Calculated properties

| crystal | space group | method | result |
|---|---|---|---|
| La2Sc2Ge2O | I4/mmm | r2SCAN | volume 21.9 Å³/atom |
| Ti5Ge2Sb2 | Cmce | r2SCAN | absorption of a small sphere in water (400 to 700 nm) 14 μm²/μm³; absorption of a small sphere in water (700 to 1350 nm) 6.5 μm²/μm³ |